amorphous In-Ga-Zn oxide (In:Ga:Zn = 3:1:1), O atom (bonded to 3 In and 1 Ga at 1.98 to 2.45 Å), defect-free, quenched sample 2
functional: r2SCAN with semicore states
remark: such values missed their lab check; a learned potential made the glass
C_Q(¹⁷O): -1.49 MHz

amorphous multicomponent oxide with In, Ga and Zn cations in a mole ratio of 4:1:1, O atom (bonded to 1 In, 2 Ga and 1 Zn; 2.67 Å from the defect) at an O vacancy holding two H (charge 0; as two H on metals; the missing O was bonded to 3 In and 1 Zn; nearest metals In at 2.1 Å, In at 2.1 Å, In at 2.1 Å, In at 3.3 Å and In at 3.8 Å)
functional: r²SCAN
remark: such values missed their lab check; a learned potential made the glass; includes a lasting rearrangement of the glass
C_Q(¹⁷O): 2.96 MHz
electric-field-gradient (EFG) asymmetry η: 0.38

the reaction Ti(N(CH3)2)3(Cp)* + H* → Ti(N(CH3)2)2(Cp)* + HN(CH3)2* on Al-terminated γ-TiAl(110)
functional: rev-vdW-DF2
remark: this method puts whole depositions too far uphill
reaction energy at infinite separation of the adsorbed species: -1.21 eV

gas-phase protolysis MoCp(CO)2(NO) + HCl → MoCl(CO)2(NO) + CpH
functional: transition-state theory with Eckart tunneling on ωB97M-V//ωB97X-D3(BJ)
remark: this method missed its lab check on rates
log₁₀ of the rate coefficient in cm³ molecule⁻¹ s⁻¹ at 100 °C in the high-pressure limit: -29.9
log₁₀ of the rate coefficient in cm³ molecule⁻¹ s⁻¹ at 200 °C in the high-pressure limit: -26.5
log₁₀ of the rate coefficient in cm³ molecule⁻¹ s⁻¹ at 300 °C in the high-pressure limit: -24.3
log₁₀ of the rate coefficient in cm³ molecule⁻¹ s⁻¹ at 400 °C in the high-pressure limit: -22.7

beta-SiC, carbon divacancy (V_C–V_C), 3C polytype, charge +1, spin 1/2, about Cs symmetry, nucleus: C with 4 Si at 1.87 to 2.02 Å, 3.43 Å from the atom with the most spin, mean of 2 alike
functional: PBEsol on HSE06 geometries
isotropic ¹³C hyperfine coupling constant: 40.0 MHz
b(¹³C) (where A∥ = a + 2b): 3.49 MHz
integrated spin magnetization in the atom's Voronoi volume: 0.040 electrons

non-crystalline InGaZnO4, O atom (bonded to 3 In and 1 Ga; 2.65 Å from the defect) at an O vacancy holding one H (charge +1; as H on metal; the missing O was bonded to 2 In and 1 Zn; nearest metals In at 2.0 Å, In at 2.2 Å, Zn at 2.6 Å, Ga at 3.4 Å and Ga at 3.6 Å)
functional: HSE06 on r2SCAN geometries
remark: such values missed their lab check; a learned potential made the glass; includes a lasting rearrangement of the glass
C_Q(¹⁷O): -2.04 MHz

glassy La2O3, one H2O molecule, static geometry at the minimum-energy site of one simulation cell, centre 2.51 Å from the closest atom of the guest-free glass, closest contact H···O = 1.54 Å
functional: r2SCAN+rVV10
remark: a learned potential made the glass; for the intact gas, which may also react with the glass
7th highest guest harmonic frequency in the frozen-host approximation: 310 cm-1
8th highest guest harmonic frequency in the frozen-host approximation: 290 cm-1
9th highest guest harmonic frequency in the frozen-host approximation: 160 cm-1

Co + Sr system (two neutral atoms in free space), lowest state found, referenced to the free atoms
functional: scalar-relativistic r2SCAN
remark: not checked against measurements; r2SCAN's free Co atom has a configuration that isn't the lowest in CCSD(T)
interaction energy at a separation of 0.9 Å: 171.3 eV
interaction energy at a separation of 1 Å: 101.6 eV
interaction energy at a separation of 1.1 Å: 61.29 eV
interaction energy at a separation of 1.2 Å: 36.92 eV
interaction energy at a separation of 1.3 Å: 21.84 eV
interaction energy at a separation of 1.4 Å: 12.53 eV

gas-phase ion-pair formation e⁻ + Mo(Me-amd)2 → Mo(Me-amd)⁺ + Me-amd⁻ + e⁻, Me-amd: N,N'-dimethylacetamidinato
functional: B2GP-PLYP-D3(BJ)//ωB97X-D3(BJ)
remark: not checked against measurements
Eth (thermochemical, 0 K): 8.40 eV

breaking of the Ge-H bond by aqueous OH⁻ in germanium modeled as the cluster Ge(GeH3)2F-H, microsolvated by 3 extra waters, 1 mol/L etchant, associative route
functional: ωB97M-V/SMD//B3LYP-D4
remark: this method missed its lab check
Gibbs free energy of the reactant complex relative to the separated reactants at 25 °C: 32.9 kJ mol⁻¹
free energy of TS1 with respect to the isolated reactants at 25 °C (Ge–O formation with 2 H transfers): 37.1 kJ mol⁻¹
relative free energy ΔG of the adduct IM1 at 25 °C (separated reactants taken as zero): -4.7 kJ mol⁻¹
Gibbs free energy of the second intermediate (bond cleaved, new group on the central atom) relative to the separated reactants at 25 °C: 87.1 kJ mol⁻¹
free energy of the H-transfer transition state TS3 relative to the isolated reactants at 25 °C: 89.6 kJ mol⁻¹
G_rel of the product complex (25 °C, reference: infinitely separated reactants): -27.9 kJ mol⁻¹

non-crystalline Ta2O5 with 4.7 surface OH groups per square nanometer, bis(ethylcyclopentadienyl)ruthenium adsorbed on a full inhibitor layer of (dimethylamino)trimethylsilane (bound by SiMe3(NMe2) + H* → SiC3H9* + C2H7N; 3.9 per nm²), less one molecule per cell,, 1.27 nm² supercell, gas pressure 10 Pa
functional: transition-state theory on optB88-vdW//r2SCAN+rVV10
remark: not checked against measurements; crowded by its periodic images; one patch of a glass that a learned potential made; the slab has a lower form; with estimated vibrations
lg θeq for molecular adsorption at 250 °C, with no reactions considered: -5.5

dicobalt hexacarbonyl tert-butylacetylene adsorbed on bare anatase TiO2(101), molecular adsorption, coverage 0.52 nm⁻²
functional: r2SCAN+rVV10
E_def(surface): 0.07 eV
E(adsorbate in adsorbed geometry) − E(relaxed free adsorbate): 0.21 eV
adsorbate-surface interaction energy E_int at the adsorbed geometry: -1.54 eV
non-local dispersion part of the adsorption energy: -0.81 eV

GaAs in F-43m, No. 216, Si_As at the Ga core of the 90° Shockley partial dislocation, Burgers vector 1/6⟨112⟩, line along ⟨110⟩, glide plane (111), core structure: glide set, with the double-period reconstruction, one defect per 16.0 Å of line
functional: r²SCAN
remark: this method missed its lab check in Si; includes the potential of a charged line, which depends on the cell
binding energy to the dislocation (positive = attractive) for a mid-gap Fermi level, charge state +1 at the core and -1 in the bulk: 0.04 eV
defect–dislocation interaction energy at defect charge q = -1, with attraction counted as positive: 0.01 eV

two-HF pathway for Al–N cleavage in the Al(OH)2(H2O)-NHAl(OH)2(H2O) model of AlN in aqueous solution, explicit solvation by 3 extra waters, 1 molar etchant in preassociated form, bond from metal to entering group formed first
functional: ωB97M-V/C-PCM//B3LYP-D4
remark: this method missed its lab check; rough, as its top isn't a saddle; the metal has fewer neighbors than in many solids, so may react far more easily than its film; the metal may hold too few waters; ωB97M-V's barriers on metals are below measured ones; forms with a further bridge, which can be much lower, were left out
Gibbs free energy barrier at 25 °C (largest rise from the reactants or any preceding minimum): 55.3 kJ mol⁻¹
log10 k (Eyring, per bond, k in s⁻¹, 25 °C, 1 M preassociated etchant): 3.1

bixbyite In2O3 in Ia-3, interstitial Al, charge +3
functional: r²SCAN
on-site spring constant k_min of aluminum in the most compliant direction: 28.0 eV/Å²
intermediate principal value of the onsite force-constant tensor Φii of the aluminum atom: 32.3 eV/Å²
maximum principal value of the onsite force-constant tensor Φii of the aluminum atom: 34.2 eV/Å²

cleavage of the SiH2–vinyl bond upon electron attachment to the isolated molecule to give SiH2 and the C2H3⁻ anion
functional: ωB97M-V//ωB97X-D3(BJ)
remark: not checked against measurements
Eth (thermochemical, 0 K): 2.39 eV